DFT (r2SCAN) run on (001) In₂S₃ surface (space group I4₁/amd), 2 S termination above 2 In, 2 S and In finished: filled surface states above valence top = 0.18 eV, tensile surface stress averaged over directions = 1.0 N/m